Computed values

Formula; Symmetry; Case; Functional; Result
IrNi₂Sb₆; No. 162; (112̄0) surface, 6.6 Å thin film; GGA-PBEsol; electronic DOS in a window of about ±0.2 eV centered on the Fermi energy 0.601 states/eV per atom
YZnSn₂; -; slab model of the (100) surface, ~9 Å thick, outermost Sn replaced by Ge; SG4; E_vac − EF 3.78 eV
wolframite-type MgWO4; P2/c; Co substituting for Mg, 1 in 8; r²SCAN; ΔE_sub 4.01 eV
4H-AgI; P63mc; sheet, 4 layers; HISS; E_vac − E_VBM 6.71 eV
Ta₅Rh; No. 65; neutral rhodium on the tantalum site (next to 2 Rh and 12 Ta), 36-site supercell; HISS; electronic DOS in a window of about ±0.4 eV centered on the Fermi energy 0.567 states/eV per atom
BaRh₄Sn₆; No. 121; -; HSE12s; calculated electronic band gap 0.00 eV
BeV₂O₆; No. 5; -; LDA+U; "calculated largest energy gap near the Fermi level 2.740 eV; calculated electronic gap between occupied and empty levels 2.740 eV"
Y₃RhPd₂Sn₃; No. 157; cadmium at the tin position, substitution level 1/9; PET-MAD-S 1.6 (machine-learned potential); ΔE_sub 0.86 eV